When Zr8Si3Ge (P422, No. 89) is calculated with PET-OMat-S (machine-learned potential), the formation enthalpy is -0.77 eV/atom.
We ran PET-MAD-S 1.6 (machine-learned potential) on Na2PbGeTe3Se (Cm, No. 8) and found that its Voigt–Reuss–Hill shear modulus is 5.21 GPa, its E_Hill is 14.48 GPa, its largest normal-mode wavenumber at the simulation cell's Brillouin-zone center is 255.1 cm⁻¹, its ΔE_mix vs. Cm Na2PbGeSe4 and Cm Na2PbGeTe4 is -5.540 meV per atom, its Poisson's ratio (Voigt–Reuss–Hill average) is 0.389 and its aggregate compressional wave velocity VP is 2.304 km/s.
When Sc3InN4 (Cmmm, No. 65) (under biaxial strain of +4.5% in the (001) plane) is calculated with DSH, the calculated Eg^dir is 1.774 eV.
We ran BLYP on Zr4WCr (P4/mmm, No. 123) (remark: doubtful: it includes the strain energy of another functional's geometry) and found that its formation enthalpy is 0.13 eV/atom.